{"formula": "ZnPb3Sr5O12", "sg": "No. 189", "xc": "r2SCAN", "electric field gradient Vzz at Pb [×10²¹ V/m²]": -35.5, "lead electric field gradient (EFG) asymmetry parameter": 0.91, "electric field gradient Vzz at Zn [×10²¹ V/m²]": 21.8, "zinc electric field gradient (EFG) asymmetry parameter": 0.00, "unsigned quadrupole coupling constant (QCC) of Zn [MHz]": 64.3, "frequency of the uppermost Zn NQR line [MHz]": 19.3}
{"formula": "YBaNaCl6", "sg": "No. 163", "xc": "r²SCAN+rVV10", "electric field gradient Vzz at Na [×10²¹ V/m²]": 0.06, "sodium electric field gradient (EFG) asymmetry parameter": 0.00, "unsigned quadrupole coupling constant (QCC) of Na [MHz]": 0.151, "frequency of the uppermost Na NQR line [MHz]": 0.076, "electric field gradient Vzz at Ba [×10²¹ V/m²]": 0.38, "barium electric field gradient (EFG) asymmetry parameter": 0.00}
{"formula": "Al4Ga2Ca", "sg": "No. 136", "xc": "r2SCAN", "electric field gradient Vzz at Ca [×10²¹ V/m²]": 0.42, "calcium electric field gradient (EFG) asymmetry parameter": 0.06, "unsigned quadrupole coupling constant (QCC) of Ca [MHz]": 0.419, "frequency of the uppermost Ca NQR line [MHz]": 0.090, "electric field gradient Vzz at Ga [×10²¹ V/m²]": -1.14, "gallium electric field gradient (EFG) asymmetry parameter": 0.34}
{"formula": "Sr4PCl5", "sg": "No. 71", "xc": "r²SCAN+rVV10", "electric field gradient Vzz at P [×10²¹ V/m²]": 2.06, "phosphorus electric field gradient (EFG) asymmetry parameter": 0.46}
{"formula": "Cs3KSe2O6", "sg": "No. 164", "xc": "r2SCAN", "electric field gradient Vzz at K [×10²¹ V/m²]": -0.25, "potassium electric field gradient (EFG) asymmetry parameter": 0.00, "unsigned quadrupole coupling constant (QCC) of K [MHz]": 0.358, "frequency of the uppermost K NQR line [MHz]": 0.179, "electric field gradient Vzz at Se [×10²¹ V/m²]": -32.2, "selenium electric field gradient (EFG) asymmetry parameter": 0.00}
{"formula": "Au4Ag3Mn", "sg": "No. 139", "xc": "r2SCAN", "electric field gradient Vzz at Mn [×10²¹ V/m²]": -0.97, "manganese electric field gradient (EFG) asymmetry parameter": 0.00, "unsigned quadrupole coupling constant (QCC) of Mn [MHz]": 7.70, "frequency of the uppermost Mn NQR line [MHz]": 2.31}
{"formula": "Ir2MnZr3", "sg": "No. 123", "xc": "r2SCAN", "electric field gradient Vzz at Mn [×10²¹ V/m²]": 1.61, "manganese electric field gradient (EFG) asymmetry parameter": 0.00, "unsigned quadrupole coupling constant (QCC) of Mn [MHz]": 12.8, "frequency of the uppermost Mn NQR line [MHz]": 3.84}
{"formula": "ZnC4N4H2S6", "sg": "No. 60", "xc": "r²SCAN+rVV10", "electric field gradient Vzz at Zn [×10²¹ V/m²]": 0.46, "zinc electric field gradient (EFG) asymmetry parameter": 0.72, "unsigned quadrupole coupling constant (QCC) of Zn [MHz]": 1.36, "frequency of the uppermost Zn NQR line [MHz]": 0.377, "electric field gradient Vzz at H [×10²¹ V/m²]": 3.02, "hydrogen electric field gradient (EFG) asymmetry parameter": 0.19}
{"formula": "VKHSe2O7", "sg": "No. 11", "xc": "r²SCAN+U", "electric field gradient Vzz at K [×10²¹ V/m²]": 1.07, "potassium electric field gradient (EFG) asymmetry parameter": 0.39, "unsigned quadrupole coupling constant (QCC) of K [MHz]": 1.56, "frequency of the uppermost K NQR line [MHz]": 0.801, "electric field gradient Vzz at V [×10²¹ V/m²]": 7.90, "vanadium electric field gradient (EFG) asymmetry parameter": 0.01}
{"formula": "Nb4TaB6", "sg": "No. 65", "xc": "r2SCAN", "electric field gradient Vzz at Ta [×10²¹ V/m²]": -13.0, "tantalum electric field gradient (EFG) asymmetry parameter": 0.76, "unsigned quadrupole coupling constant (QCC) of Ta [MHz]": 999, "frequency of the uppermost Ta NQR line [MHz]": 201}
{"formula": "KW2O9As", "sg": "No. 19", "xc": "r2SCAN", "electric field gradient Vzz at K [×10²¹ V/m²]": -2.56, "potassium electric field gradient (EFG) asymmetry parameter": 0.38, "unsigned quadrupole coupling constant (QCC) of K [MHz]": 3.74, "frequency of the uppermost K NQR line [MHz]": 1.91, "electric field gradient Vzz at As [×10²¹ V/m²]": 6.71, "arsenic electric field gradient (EFG) asymmetry parameter": 0.54}
{"formula": "LuGdBa3S6", "sg": "No. 167", "xc": "r²SCAN+rVV10", "electric field gradient Vzz at S [×10²¹ V/m²]": -1.25, "sulfur electric field gradient (EFG) asymmetry parameter": 0.78, "unsigned quadrupole coupling constant (QCC) of S [MHz]": 2.10, "frequency of the uppermost S NQR line [MHz]": 1.15}
{"formula": "Ni7Mg2", "sg": "No. 12", "xc": "r2SCAN", "electric field gradient Vzz at Mg [×10²¹ V/m²]": 1.01, "magnesium electric field gradient (EFG) asymmetry parameter": 0.13, "unsigned quadrupole coupling constant (QCC) of Mg [MHz]": 4.85, "frequency of the uppermost Mg NQR line [MHz]": 1.45}
{"formula": "AgCuZnSiTe4", "sg": "I-4", "xc": "r²SCAN+rVV10", "electric field gradient Vzz at Te [×10²¹ V/m²]": 41.4, "tellurium electric field gradient (EFG) asymmetry parameter": 0.51}
{"formula": "In2Ag3Ca", "sg": "No. 194", "xc": "r2SCAN", "electric field gradient Vzz at Ca [×10²¹ V/m²]": -0.19, "calcium electric field gradient (EFG) asymmetry parameter": 0.00, "unsigned quadrupole coupling constant (QCC) of Ca [MHz]": 0.183, "frequency of the uppermost Ca NQR line [MHz]": 0.039, "electric field gradient Vzz at In [×10²¹ V/m²]": 9.24, "indium electric field gradient (EFG) asymmetry parameter": 0.00}
{"formula": "Ru3Mn", "sg": "No. 44", "xc": "r2SCAN", "electric field gradient Vzz at Mn [×10²¹ V/m²]": 1.99, "manganese electric field gradient (EFG) asymmetry parameter": 0.73, "unsigned quadrupole coupling constant (QCC) of Mn [MHz]": 15.8, "frequency of the uppermost Mn NQR line [MHz]": 4.38}
{"formula": "Co2ZnGa", "sg": "P4/mmm", "xc": "r2SCAN", "electric field gradient Vzz at Co [×10²¹ V/m²]": 0.11, "cobalt electric field gradient (EFG) asymmetry parameter": 0.67, "unsigned quadrupole coupling constant (QCC) of Co [MHz]": 1.13, "frequency of the uppermost Co NQR line [MHz]": 0.231, "electric field gradient Vzz at Zn [×10²¹ V/m²]": 0.92, "zinc electric field gradient (EFG) asymmetry parameter": 0.80}
{"formula": "Sn3HgTl2Br8", "sg": "No. 160", "xc": "r²SCAN+rVV10", "electric field gradient Vzz at Sn [×10²¹ V/m²]": -4.17, "tin electric field gradient (EFG) asymmetry parameter": 0.79}
{"formula": "TaCrMn2O6", "sg": "No. 146", "xc": "r²SCAN+U", "electric field gradient Vzz at Cr [×10²¹ V/m²]": -0.015, "chromium electric field gradient (EFG) asymmetry parameter": 0.00, "unsigned quadrupole coupling constant (QCC) of Cr [MHz]": 0.055, "frequency of the uppermost Cr NQR line [MHz]": 0.028, "electric field gradient Vzz at Ta [×10²¹ V/m²]": 0.78, "tantalum electric field gradient (EFG) asymmetry parameter": 0.00}
{"formula": "Al2AuPd9", "sg": "No. 123", "xc": "r2SCAN", "electric field gradient Vzz at Al [×10²¹ V/m²]": -0.23, "aluminum electric field gradient (EFG) asymmetry parameter": 0.00, "unsigned quadrupole coupling constant (QCC) of Al [MHz]": 0.813, "frequency of the uppermost Al NQR line [MHz]": 0.244}
{"formula": "FeBi2CaO6", "sg": "No. 146", "xc": "r²SCAN+U", "electric field gradient Vzz at Ca [×10²¹ V/m²]": 1.95, "calcium electric field gradient (EFG) asymmetry parameter": 0.08, "unsigned quadrupole coupling constant (QCC) of Ca [MHz]": 1.93, "frequency of the uppermost Ca NQR line [MHz]": 0.413, "electric field gradient Vzz at Fe [×10²¹ V/m²]": 2.16, "iron electric field gradient (EFG) asymmetry parameter": 0.39}
{"formula": "SnScCuS3", "sg": "No. 11", "xc": "r2SCAN", "electric field gradient Vzz at Cu [×10²¹ V/m²]": 1.18, "copper electric field gradient (EFG) asymmetry parameter": 0.46, "unsigned quadrupole coupling constant (QCC) of Cu [MHz]": 6.30, "frequency of the uppermost Cu NQR line [MHz]": 3.26, "electric field gradient Vzz at Sc [×10²¹ V/m²]": 1.08, "scandium electric field gradient (EFG) asymmetry parameter": 0.99}
{"formula": "PtDyAs", "sg": "No. 194", "xc": "r2SCAN", "electric field gradient Vzz at As [×10²¹ V/m²]": -9.70, "arsenic electric field gradient (EFG) asymmetry parameter": 0.00, "unsigned quadrupole coupling constant (QCC) of As [MHz]": 72.9, "frequency of the uppermost As NQR line [MHz]": 36.5}
{"formula": "Al4Sr3Si2", "sg": "No. 12", "xc": "r2SCAN", "electric field gradient Vzz at Si [×10²¹ V/m²]": -0.39, "silicon electric field gradient (EFG) asymmetry parameter": 0.00}
{"formula": "Y2(SO4)3", "sg": "R-3c", "xc": "r2SCAN", "electric field gradient Vzz at Y [×10²¹ V/m²]": 1.21, "yttrium electric field gradient (EFG) asymmetry parameter": 0.00, "electric field gradient Vzz at S [×10²¹ V/m²]": 0.59, "sulfur electric field gradient (EFG) asymmetry parameter": 0.14, "unsigned quadrupole coupling constant (QCC) of S [MHz]": 0.989, "frequency of the uppermost S NQR line [MHz]": 0.496}
{"formula": "RuFe2Ti3", "sg": "No. 123", "xc": "r2SCAN", "electric field gradient Vzz at Fe [×10²¹ V/m²]": -0.41, "iron electric field gradient (EFG) asymmetry parameter": 0.00, "electric field gradient Vzz at Ru [×10²¹ V/m²]": 2.54, "ruthenium electric field gradient (EFG) asymmetry parameter": 0.00, "unsigned quadrupole coupling constant (QCC) of Ru [MHz]": 28.3, "frequency of the uppermost Ru NQR line [MHz]": 8.48}
{"formula": "MgAl2Cl8", "sg": "C2/c", "xc": "r²SCAN+rVV10", "electric field gradient Vzz at Mg [×10²¹ V/m²]": -0.27, "magnesium electric field gradient (EFG) asymmetry parameter": 0.20, "unsigned quadrupole coupling constant (QCC) of Mg [MHz]": 1.31, "frequency of the uppermost Mg NQR line [MHz]": 0.391, "electric field gradient Vzz at Al [×10²¹ V/m²]": -1.77, "aluminum electric field gradient (EFG) asymmetry parameter": 0.43}
{"formula": "GaIn3Y4", "sg": "No. 123", "xc": "r2SCAN", "electric field gradient Vzz at Ga [×10²¹ V/m²]": 0.68, "gallium electric field gradient (EFG) asymmetry parameter": 0.00, "unsigned quadrupole coupling constant (QCC) of Ga [MHz]": 2.80, "frequency of the uppermost Ga NQR line [MHz]": 1.40}
{"formula": "Ga2MnTe3S", "sg": "No. 1", "xc": "r²SCAN+rVV10", "electric field gradient Vzz at Mn [×10²¹ V/m²]": -2.64, "manganese electric field gradient (EFG) asymmetry parameter": 0.51, "unsigned quadrupole coupling constant (QCC) of Mn [MHz]": 21.1, "frequency of the uppermost Mn NQR line [MHz]": 6.05, "electric field gradient Vzz at S [×10²¹ V/m²]": -9.77, "sulfur electric field gradient (EFG) asymmetry parameter": 0.75}
{"formula": "Ga3CoHf3Ge2", "sg": "No. 189", "xc": "r2SCAN", "electric field gradient Vzz at Ge [×10²¹ V/m²]": -7.17, "germanium electric field gradient (EFG) asymmetry parameter": 0.00, "unsigned quadrupole coupling constant (QCC) of Ge [MHz]": 34.0, "frequency of the uppermost Ge NQR line [MHz]": 5.66}
{"formula": "AgCuBaAs2", "sg": "No. 119", "xc": "r2SCAN", "electric field gradient Vzz at Ba [×10²¹ V/m²]": 0.80, "barium electric field gradient (EFG) asymmetry parameter": 0.00, "unsigned quadrupole coupling constant (QCC) of Ba [MHz]": 4.57, "frequency of the uppermost Ba NQR line [MHz]": 2.29, "electric field gradient Vzz at Cu [×10²¹ V/m²]": 0.18, "copper electric field gradient (EFG) asymmetry parameter": 0.00}
{"formula": "C10H9ClN4S", "sg": "No. 2", "xc": "r²SCAN+rVV10", "electric field gradient Vzz at S [×10²¹ V/m²]": 22.6, "sulfur electric field gradient (EFG) asymmetry parameter": 0.41, "unsigned quadrupole coupling constant (QCC) of S [MHz]": 37.9, "frequency of the uppermost S NQR line [MHz]": 19.5, "electric field gradient Vzz at Cl [×10²¹ V/m²]": 34.8, "chlorine electric field gradient (EFG) asymmetry parameter": 0.16}